Simulation summary

According to optB88-vdW//rev-vdW-DF2, the decomposition of adsorbed Mo(N(CH₃)₂)(NH₃) to adsorbed Mo(NH₃) and N(CH₃)₂ on the (001) surface of β-Mo₂N terminated by molybdenum and nitrogen (remark: the same calculation in rev-vdW-DF2 missed its lab check) has an activation barrier from the adsorbed reactant of 0.87 eV. According to RPBE//rev-vdW-DF2, the reaction Al(N(CH3)2)2(CH3O)* → Al(N(CH3)2)(CH3O)* + N(CH3)2* on Al-terminated Al3Ta(110) has an activation barrier from the adsorbed reactant of 0.80 eV and an energy of the transition state relative to the gas-phase reactant of -0.91 eV. According to RPBE//rev-vdW-DF2, the reaction Al(CH3)Cl* → Al(CH3)* + Cl* on Al/Sc-terminated Al3Sc(111) has an activation barrier from the adsorbed reactant of 0.16 eV. According to optB88-vdW//rev-vdW-DF2, breakdown of CCHCHCCHC already adsorbed on nickel (111) into CCHCHC* and CHC* (remark: the same calculation in rev-vdW-DF2 missed its lab check; the barrier may be too low, as DFT didn't follow the whole path) has an activation barrier from the adsorbed reactant of 1.21 eV. At the optB88-vdW//rev-vdW-DF2 level, CH₂CCCHCHC* → CHCCCHCHC* + H* on Ir(211) (remark: the same calculation in rev-vdW-DF2 missed its lab check) shows an activation barrier from the adsorbed reactant of 0.72 eV. At the rev-vdW-DF2 level, the reaction cymene* → cyclo[C(CH(CH3)2)CHCHC(CH2)CHCH]* + H* on Ru(0001) (cymene: p-cymene) (remark: this method missed its lab check) shows an activation barrier from the adsorbed reactant of 0.22 eV and an energy of the transition state relative to the gas-phase reactant of -2.53 eV. According to rev-vdW-DF2, the splitting of an adsorbed C₂H₆ molecule into 2 CH₃ adspecies on Si/Ti-terminated Ti₅Si₃(0001) (remark: this method missed its lab check; the program warned about an electronic state) has an activation barrier from the adsorbed reactant of 1.66 eV and an energy of the transition state relative to the gas-phase reactant of 1.29 eV. At the r²SCAN+rVV10//rev-vdW-DF2 level, the reaction RuCp2* → Ru(cyclo[CCHCHCHCH])(Cp)* + H* on Al-terminated RuAl(100) precovered with 22.3 Ru per nm² (1.61 nm² of surface per periodic cell) (remark: the same calculation in rev-vdW-DF2 missed its lab check on clean surfaces' barriers; may include the slab's own magnetism; it may split as it lands; the barrier may be far too high, as the path may not begin at the reactant's lowest pose; the program warned about an electronic state; the search may have missed a lower arrangement of the layer) shows an activation barrier from the adsorbed reactant of 1.43 eV.